DFT results

formula	space group	case	method	remark	result
rhombohedral perovskite LaAlO$_{3}$	-	Bi incorporated on the Al sublattice, charge 0, atom: Al with 6 O at 1.78 to 1.95 Å, 3.8 Å from the defect	HSE06 ΔSCF on r2SCAN geometries	such values missed their lab check, which had only other elements	ΔBE(Al 2p) vs. defect-free bulk -0.32 eV
SiO$_{2}$ on polar Al$_{0.25}$Ga$_{0.75}$N surfaces	-	Al atom (bonded to 1 H at 1.73 Å and 4 N at 1.93 to 1.97 Å; bonded to the added H; 4.0 Å into the Al0.25Ga0.75N from the interface at the N face (000-1) of Al0.25Ga0.75N) at interstitial H (charge -1; 4.5 Å into the Al0.25Ga0.75N from the interface at the N face (000-1) of Al0.25Ga0.75N) in a stack	r2SCAN ΔSCF on HSE06 geometries	atoms' shifts narrowly missed their lab check; one small model of the interface; the frozen core made Al's shifts 12% off in test molecules	ΔBE(Al 2p) vs. the interior average of defect-free Al$_{0.25}$Ga$_{0.75}$N -0.67 eV
amorphous Al2O3 on amorphous InGa3Zn2O8	-	Al atom (bonded to 5 O at 1.80 to 1.90 Å; bonded to the added O; 2.7 Å into the amorphous Al2O3 from the interface) at interstitial O (charge -2; 2.8 Å into the amorphous Al2O3 from the interface) in a stack	r2SCAN ΔSCF on HSE06 geometries	atoms' shifts narrowly missed their lab check; one small model of the interface; includes a wider rearrangement of the stack; the frozen core made Al's shifts 12% off in test molecules	Al 2p binding energy shift relative to the average inside the defect-free amorphous Al$_{2}$O$_{3}$ -1.51 eV
amorphous HfO2 on amorphous Al2O3	-	Al atom (bonded to 3 O at 1.78 to 1.83 Å and 1 Al at 2.66 Å; 1.5 Å from the defect's centre; 4.7 Å into the amorphous Al2O3 from the interface) at an O vacancy (charge 0; 5.1 Å into the amorphous Al2O3 from the interface) in a stack	PBEsol ΔSCF on HSE06 geometries	atoms' shifts narrowly missed their lab check; one small model of the interface; the frozen core made Al's shifts 12% off in test molecules	Al 2p binding energy shift relative to the average inside the defect-free amorphous Al$_{2}$O$_{3}$ -0.96 eV; initial-state Al 2p CLS vs. the mean line of the defect-free a-Al$_{2}$O$_{3}$ interior -0.40 eV; core-hole screening part of the aluminum 2p XPS peak shift from the mean position inside the defect-free amorphous Al$_{2}$O$_{3}$ layer -0.56 eV
C-type Sc$_{2}$O$_{3}$	-	F incorporated on the O sublattice adjacent to Al incorporated on the Sc sublattice, charge +1, on the Sc site with 6 O at 2.12 Å, atom: Al with 5 O at 1.85 to 1.94 Å and 1 F at 2.29 Å, part of the defect	PBEsol ΔSCF on r2SCAN geometries	such values missed their lab check, which had only other elements	Al 2p XPS chemical shift vs. Al on the Sc site (q = 0) 0.39 eV
amorphous Al$_{2}$O$_{3}$/amorphous InGaZn$_{4}$O$_{7}$ heterostructure	-	Al atom (bonded to 5 O at 1.82 to 1.92 Å; 4.6 Å from the defect's centre; 2.2 Å into the amorphous Al2O3 from the interface) at an O vacancy with added H (charge +3; 2.6 Å into the amorphous Al2O3 from the interface) in a stack	r2SCAN ΔSCF on HSE06 geometries	atoms' shifts narrowly missed their lab check; one small model of the interface; includes a wider rearrangement of the stack; atoms move off their sites; the passivant doesn't stay bonded at the defect; the frozen core made Al's shifts 12% off in test molecules	Al 2p binding energy shift relative to the average inside the defect-free amorphous Al$_{2}$O$_{3}$ 0.53 eV
Si3N4 on the polar faces of Al0.25Ga0.75N	-	Al atom (bonded to 1 H at 1.76 Å and 4 N at 1.94 to 1.99 Å; bonded to the added H; 4.0 Å into the Al0.25Ga0.75N from the interface at the N face (000-1) of Al0.25Ga0.75N) at interstitial H (charge -1; 4.6 Å into the Al0.25Ga0.75N from the interface at the N face (000-1) of Al0.25Ga0.75N) in a stack	r2SCAN ΔSCF on HSE06 geometries	atoms' shifts narrowly missed their lab check; one small model of the interface; the frozen core made Al's shifts 12% off in test molecules	ΔBE(Al 2p) vs. the interior average of defect-free Al$_{0.25}$Ga$_{0.75}$N -0.48 eV
Al$_{2}$O$_{3}$/4H-SiC(0001) stack	-	Al atom (bonded to 2 O at 1.77 to 1.78 Å and 1 C at 1.97 Å; 1.9 Å from the defect's centre; 1.1 Å into the amorphous Al2O3 from the interface at the C face (000-1) of 4H-SiC) at an O vacancy (charge 0; 1.8 Å into the amorphous Al2O3 from the interface at the C face (000-1) of 4H-SiC) in a stack	PBEsol ΔSCF on HSE06 geometries	atoms' shifts narrowly missed their lab check; one small model of the interface; the frozen core made Al's shifts 12% off in test molecules	Al 2p core-level shift relative to the same atom in the defect-free structure -0.33 eV; ΔE$_{B}$^initial(Al 2p) vs. the same atom without the defect 0.21 eV; final-state (screening) contribution to the Al 2p binding energy shift relative to the same atom in the defect-free structure -0.54 eV
amorphous Al$_{2}$O$_{3}$/amorphous SiO$_{2}$ heterostructure	-	Al atom (bonded to 1 H at 1.69 Å and 4 O at 1.82 to 1.92 Å; bonded to the added H; 0.3 Å into the amorphous Al2O3 from the interface) at an O vacancy with added 2 H (charge +2; 1.8 Å into the amorphous Al2O3 from the interface) in a stack	r2SCAN ΔSCF on HSE06 geometries	atoms' shifts narrowly missed their lab check; one small model of the interface; includes a wider rearrangement of the stack; the frozen core made Al's shifts 12% off in test molecules	Al 2p core-level shift relative to the same atom in the defect-free structure 1.59 eV
amorphous Al$_{2}$O$_{3}$/amorphous InGaZnO$_{4}$ heterostructure	-	Al atom (bonded to 3 O at 1.75 to 1.77 Å and 1 N at 1.88 Å; bonded to the added N; 1.8 Å into the amorphous Al2O3 from the interface) at an O vacancy with 2 N in place of 2 O beside it (charge +3; spin moment 1 μB; 0.5 Å into the amorphous Al2O3 from the interface) in a stack	HSE06 ΔSCF	atoms' shifts narrowly missed their lab check; one small model of the interface; the mean of any spin-split line; includes a wider rearrangement of the stack; an unsure alignment; atoms move off their sites; the frozen core made Al's shifts 12% off in test molecules	Al 2p core-level shift relative to the same atom in the defect-free structure 0.62 eV
GaN(0001) with an overlayer of Al$_{2}$SiO$_{5}$	-	Al atom (bonded to 5 O at 1.75 to 1.96 Å; bonded to the added O; 2.8 Å into the amorphous Al2SiO5 from the interface at the Ga face (0001) of GaN) at a Ga dangling bond (backed by three N) with added OH (charge 0; 0.2 Å into the amorphous Al2SiO5 from the interface at the Ga face (0001) of GaN) in a stack	PBEsol ΔSCF on HSE06 geometries	atoms' shifts narrowly missed their lab check; one small model of the interface; the frozen core made Al's shifts 12% off in test molecules	Al 2p core-level shift relative to the same atom in the defect-free structure 0.33 eV; ΔE$_{B}$^initial(Al 2p) vs. the same atom without the defect 0.39 eV; final-state (screening) contribution to the Al 2p binding energy shift relative to the same atom in the defect-free structure -0.06 eV
Al$_{0.25}$Ga$_{0.75}$N(0001) with an overlayer of Al$_{2}$O$_{3}$	-	Al atom (bonded to 3 N at 1.90 to 1.99 Å and 1 Ga at 2.72 Å; 1.8 Å from the defect's centre; 3.7 Å into the Al0.25Ga0.75N from the interface at the Ga face (0001) of Al0.25Ga0.75N) at an N vacancy (charge -1; 4.0 Å into the Al0.25Ga0.75N from the interface at the Ga face (0001) of Al0.25Ga0.75N) in a stack	r2SCAN ΔSCF on HSE06 geometries	atoms' shifts narrowly missed their lab check; one small model of the interface; the glass has partly ordered; the frozen core made Al's shifts 12% off in test molecules	ΔBE(Al 2p) vs. the interior average of defect-free Al$_{0.25}$Ga$_{0.75}$N -0.49 eV
TaN(001)–amorphous Al$_{2}$O$_{3}$–TaN(001) junction	-	Al atom (bonded to 6 O at 1.85 to 2.18 Å; 3.8 Å into the amorphous Al2O3 from the electrode's outer plane) in a stack	LAK ΔSCF on r2SCAN geometries	atoms' shifts narrowly missed their lab check; one small model of the interface; the stack has a lower, rebuilt form; the shift's zero is unsure by a few tenths of an eV; the frozen core made Al's shifts 12% off in test molecules	Al 2p CLS vs. mean BE in a-Al$_{2}$O$_{3}$ at 3–5.5 Å from the metal -0.21 eV
monoclinic Ga$_{2}$O$_{3}$	-	Li incorporated on the Ga sublattice adjacent to Al incorporated on the Ga sublattice, charge -2, on the Ga site with 6 O at 1.94 to 2.07 Å, atom: Al with 6 O at 1.80 to 2.09 Å, part of the defect	r2SCAN ΔSCF	such values missed their lab check, which had only other elements	Al 2p XPS chemical shift vs. Al on the Ga site (q = 0) -1.04 eV; initial-state term of ΔE$_{B}$(Al 2p) (reference: Al on the Ga site, defect charge 0) -1.05 eV; Al 2p XPS shift due to final-state effects (referenced to aluminum substituting for gallium in the 0 charge state) 0.01 eV
wurtzite GaN	P6$_{3}$mc	Cd incorporated on the Ga sublattice adjacent to Al incorporated on the Ga sublattice, charge -1, atom: Al with 4 N at 1.84 to 1.91 Å, part of the defect	HSE06 ΔSCF on r2SCAN geometries	such values missed their lab check, which had only other elements	Al 2p XPS chemical shift vs. Al on the Ga site (q = 0) -0.57 eV
monoclinic HfO$_{2}$	-	W incorporated on the Hf sublattice adjacent to Al incorporated on the Hf sublattice, charge +1, atom: Al with 6 O at 1.85 to 2.16 Å, part of the defect	HSE06 ΔSCF on r2SCAN geometries	such values missed their lab check, which had only other elements	Al 2p XPS chemical shift vs. Al on the Hf site (q = -1) 0.29 eV
corundum (Al$_{2}$O$_{3}$)	-	Fe in an interstitial position, charge +2, atom: Al with 6 O at 1.83 to 1.98 Å and 1 Fe at 2.22 Å, 2.2 Å from the defect	PBEsol ΔSCF on r2SCAN geometries	such values missed their lab check, which had only other elements; the ground state's spin is unsure	ΔBE(Al 2p) vs. defect-free bulk 0.75 eV
wurtzite AlN	P63mc	Ga on Al's site next to a vacancy of N, charge +3, atom: Al with 4 N at 1.83 to 2.20 Å and 3 Al at 2.64 Å, 2.6 Å from the defect	PBEsol ΔSCF on r2SCAN geometries	such values missed their lab check, which had only other elements	ΔBE(Al 2p) vs. defect-free bulk 1.67 eV
amorphous Al2O3 between TiN(001) electrodes	-	Al atom (bonded to 1 N at 1.81 Å and 3 O at 1.81 to 1.84 Å; bonded to the added N; 3.6 Å into the amorphous Al2O3 from the electrode's outer plane) at N on O's site (2.1 Å into the amorphous Al2O3 from the electrode's outer plane) in a stack	PBEsol ΔSCF on r2SCAN geometries	atoms' shifts narrowly missed their lab check; one small model of the interface; the stack has a lower, rebuilt form; the frozen core made Al's shifts 12% off in test molecules	Al 2p core-level shift relative to the same atom in the defect-free structure -0.93 eV; ΔE$_{B}$^initial(Al 2p) vs. the same atom without the defect -0.80 eV; final-state (screening) contribution to the Al 2p binding energy shift relative to the same atom in the defect-free structure -0.13 eV
In$_{0.5}$Ga$_{0.5}$As(110) with an overlayer of Al$_{2}$O$_{3}$	-	Al atom (bonded to 4 O at 1.79 to 1.89 Å and 1 F at 1.83 Å; bonded to the added F; 1.4 Å into the amorphous Al2O3 from the interface) at a Ga dangling bond (backed by three As) with added F (charge 0; 0.6 Å into the In0.5Ga0.5As from the interface) in a stack	r2SCAN ΔSCF on HSE06 geometries	atoms' shifts narrowly missed their lab check; one small model of the interface; the alloy is an ordered stand-in; the frozen core made Al's shifts 12% off in test molecules	Al 2p binding energy shift relative to the average inside the defect-free amorphous Al$_{2}$O$_{3}$ -0.23 eV
Al$_{2}$O$_{3}$ layer on the (001) surface of silicon	-	Al atom (bonded to 4 O at 1.72 to 1.90 Å; 3.2 Å from the defect's centre; 5.9 Å into the amorphous Al2O3 from the other interface) at an O vacancy (charge +2; 6.7 Å into the amorphous Al2O3 from the interface) in a stack	HSE06 ΔSCF	atoms' shifts narrowly missed their lab check; one small model of the interface; includes a wider rearrangement of the stack; atoms move off their sites; the frozen core made Al's shifts 12% off in test molecules	Al 2p binding energy shift relative to the average inside the defect-free amorphous Al$_{2}$O$_{3}$ 0.87 eV
rutile (TiO$_{2}$)	-	Ga incorporated on the Ti sublattice adjacent to Al incorporated on the Ti sublattice, charge -2, atom: Al with 6 O at 1.89 to 1.95 Å, part of the defect	HSE06 ΔSCF on r2SCAN geometries	such values missed their lab check, which had only other elements	Al 2p XPS chemical shift vs. Al on the Ti site (q = -1) -0.06 eV
monoclinic ZrO2	P21/c	Al on Zr's site next to Ga on Zr's site, charge 0, atom: Al with 6 O at 1.85 to 2.16 Å, part of the defect	HSE06 ΔSCF on r2SCAN geometries	such values missed their lab check, which had only other elements	Al 2p XPS chemical shift vs. Al on the Zr site (q = -1) -0.34 eV
monoclinic HfO$_{2}$(001) film with Ti$_{3}$AlC(001) top and bottom electrodes	-	Al atom (bonded to 7 Ti at 2.72 to 2.90 Å, 1 Al at 2.74 Å and 1 Hf at 3.35 Å; bonded to the added Al; in the electrode's outer plane) at Al on Ti's site (in the electrode's outer plane) in a stack	PBEsol ΔSCF on r2SCAN geometries	atoms' shifts narrowly missed their lab check; one small model of the interface; the stack's own moments are left out; the frozen core made Al's shifts 12% off in test molecules	Al 2p XPS peak shift on the binding-energy scale, measured from the mean position inside the defect-free electrode -0.25 eV; initial-state Al 2p CLS vs. the mean electrode-interior line without the defect -0.13 eV; final-state contribution to the Al 2p core-level shift relative to the mean line inside the electrode without the defect -0.12 eV